At the r2SCAN level, a (011) slab of Ag2O3Si (space group #19) shows an ionization energy of 5.50 eV. According to r2SCAN, CaGa5Si3 (space group C2/m) has a density of 4.32 g/cm^3, an energy above the lowest-energy combination of other phases of 48 meV/atom, a cohesive energy of 3.55 eV atom⁻¹ and a D(EF) of 0.19 per eV per atom.